DFT results

At the DFT (PBE) level, InGa3N4 in Cm (-1% biaxial strain in the (100) plane) shows a longest Ga–neighbour distance in the first coordination sphere of 2.033 Å and a strain perpendicular to the (100) plane of 0.521 %.

According to DFT (PBEsol), ScGaAl6N8 in C2/m (-0.75% biaxial strain in the (100) plane) has a longest Ga–neighbour distance in the first coordination sphere of 2.143 Å and a strain perpendicular to the (100) plane of 0.595 %.